Calculated properties

Task: estimate the r²SCAN result for BaVSe4 [P4/nbm] (remark: the magnetic order is undecided).
Answer: net magnetic moment 0.09 μB per atom

Task: estimate the r2SCAN+U result for Mn2Ni10Li3O16 [P222_1].
Answer: net magnetic moment 0.00 μB per atom